Simulation summary

Q: What does r2SCAN meta-GGA give for tetragonal SrMn<sub>2</sub>Ge<sub>2</sub> in I4/mmm?
A: The ΔE<sub>f</sub> is -0.5 eV/atom.

Task: estimate the r2SCAN meta-GGA result for tetragonal U<sub>2</sub>RhC<sub>2</sub> in I4/mmm.
Answer: D(E<sub>F</sub>) with spin-orbit interaction 1.13 per eV per atom